First-principles data

Task: estimate the HSE03 result for Mn₂VSi [F4̄3m, cubic] (remark: doubtful).
Answer: density of states within about 0.4 eV of the Fermi energy 0.281 states/eV per atom, spin polarization around the Fermi energy -76.95 % and highest spin magnetic moment among all atomic sites 3.554 μB

Task: estimate the HSE06 hybrid DFT result for PbSnTeSe [Pc, monoclinic] (2/2 SL).
Answer: average distance from Te to its 6 nearest neighbors 3.268 angstrom and average distance from Se to its 6 nearest neighbors 3.162 angstrom

Q: What does HSE06 hybrid DFT give for KBiSTe [P21/m]?
A: The calculated energy gap is 1.7 eV.

Task: estimate the PET-OMat-S (machine-learned potential) result for Mg₂Cd₂CoCu₃ [P4mm, tetragonal] (1/1 SL).
Answer: V/N 16 Å3/atom

Q: What does DFT (PBEsol) give for alpha-iron disilicide?
A: The density of states within about 0.4 eV of the Fermi energy is 0.407 states/eV per atom.

Task: estimate the r2SCAN meta-GGA result for Ba₃PtPd₄Au₄ [C2/m, monoclinic] (1/1 SL).
Answer: D_calc 11.69 g/cm^3, ⟨dNN⟩ 2.904 angstrom, lattice constant a 9.817 angstrom, b 5.753 angstrom, lattice constant c 9.705 angstrom and conventional unit cell angle β 109.2 deg

Task: estimate the DFT (PBEsol) result for PbHfO3 [Amm2].
Answer: reciprocal of the direction-averaged inverse hole effective mass 0.575 m0

Task: estimate the PET-OMAD-S (machine-learned potential) result for Sc₂Ru [P4/mmm, tetragonal].
Answer: formation energy from the elements -0.4 eV/atom

Task: estimate the mTASK result for CaUSi4 [I-4m2] (1 + 1 superlattice).
Answer: density of states within about 0.4 eV of the Fermi energy 0.715 states/eV per atom, spin polarization around the Fermi energy 42.13 % and highest spin magnetic moment among all atomic sites 2.427 μB

Task: estimate the DFT-LDA result for ScPtPdZn [I4̄m2, tetragonal].
Answer: density of states within about 0.4 eV of the Fermi energy 0.409 states/eV per atom

Q: What does SevenNet-0 (machine-learned potential) give for Hf₃Ru₂Ir [P4/mmm, tetragonal]?
A: The second-order elastic constant C44 is 33.06 GPa, the Hill-averaged Poisson ratio is 0.455, the isotropic aggregate VP is 3.893 km s⁻¹, the transverse sound velocity vt of the polycrystalline aggregate is 1.123 km s⁻¹ and the Debye temperature from elastic constants is 147.2 K.

Q: What does DFT (PBEsol) give for Fe₃Pt₄Ni [I4/mmm, tetragonal]?
A: The net magnetic moment μ is 1.4 μB per atom.